Computed values

Within RPBE//rev-vdW-DF2, Co–F bond cleavage in adsorbed CoF on Co(0001), leaving Co* and F* is found to have a barrier height from the adsorbed reactant to the transition state of 0.91 eV.
Within rev-vdW-DF2, the reaction Ru(C2H5)Cp(CO)2* → RuCp(CO)2* + C2H5* on Ru(0001) precovered with 10.1 H per nm² (periodic surface cell of 1.59 square nanometres) (remark: this method missed its lab check on clean surfaces' barriers; the search may have missed a lower arrangement of the layer) is found to have a barrier height from the adsorbed reactant to the transition state of 0.53 eV, a transition-state energy referenced to the vapor-phase reactant of -1.93 eV and a transition-state energy relative to that on the clean surface, both referenced to the gas phase of 0.45 eV.
Within optB88-vdW//rev-vdW-DF2, IrO(CH$_2$CHCH$_2$)(ads) → Ir(CH$_2$CHCH$_2$)(ads) + O(ads) on the Ir(211) surface (remark: the same calculation in rev-vdW-DF2 missed its lab check; the barrier may be too low, as DFT didn't follow the whole path) is found to have a barrier height from the adsorbed reactant to the transition state of 0.35 eV.
Within r2SCAN+rVV10//rev-vdW-DF2, the reaction Al(N(CH3)2)(C2H5)* → Al(N(CH3)2)* + C2H5* on Al/Sc-terminated Al3Sc(111) (remark: the same calculation in rev-vdW-DF2 missed its lab check) is found to have a barrier height from the adsorbed reactant to the transition state of 1.32 eV.
the reaction ring-C6* → chain-C6* on Si-terminated PtSi(011) (axes b < a < c) (chain-C6: a chain of bare carbon atoms, ring-C6: a ring of bare carbon atoms) was studied in r2SCAN+rVV10//rev-vdW-DF2 (remark: the same calculation in rev-vdW-DF2 missed its lab check; the surface itself rearranges), where its barrier height from the adsorbed reactant to the transition state equals 0.34 eV.
Within rev-vdW-DF2, splitting of surface-bound SiH$_2$OC(CH$_3$)(CHC(CH$_3$)(O)) into acac* and SiH$_2$* on the Co/Si-terminated (100) facet of CoSi (acac: acetylacetonate) (remark: this method missed its lab check; further bonds break past the saddle) is found to have a barrier height from the adsorbed reactant to the transition state of 1.16 eV.
decomposition of adsorbed AlH$_2$(CH$_2$CHCH$_2$) to adsorbed AlH$_2$ and adsorbed CH$_2$CHCH$_2$ on Al/Ir-terminated IrAl(110) was studied in optB88-vdW//rev-vdW-DF2 (remark: the same calculation in rev-vdW-DF2 missed its lab check; a bond is so stretched that an adsorbate may be little more than its pieces; the barrier may be far too high, as the path may not begin at the reactant's lowest pose; an earlier saddle may be higher), where its barrier height from the adsorbed reactant to the transition state equals 1.30 eV.
Within r2SCAN+rVV10//rev-vdW-DF2, the splitting of surface-bound C$_2$H$_2$ into 2 surface-bound CH fragments on silicon-terminated CoSi$_2$(111) (remark: the same calculation in rev-vdW-DF2 missed its lab check; the saddle has no imaginary mode on a rigid slab) is found to have a barrier height from the adsorbed reactant to the transition state of 2.41 eV and a transition-state energy referenced to the vapor-phase reactant of -0.42 eV.